Computed values

Ba2SrHf3O9 (P2/m), neutral Hf vacancy (site 1 of 2), 30-atom cell | PBEsol (remark: doubtful) | net spin moment of the cell: 3.998 μB